Calculated properties

* atomic hydrogen adsorbed on the Rh(211) surface at a cyclopentadienyl precoverage of 2.2 nm⁻², surface cell area 1.78 nm²: rev-vdW-DF2 closest H(ads)–Rh(surf) contact 1.75 angstrom